Simulation summary

When Cu₂GeSe₂Te (Imm2) is calculated with HSE06 (remark: doubtful: it includes the strain energy of another functional's geometry), the formation energy is -0.3 eV per atom.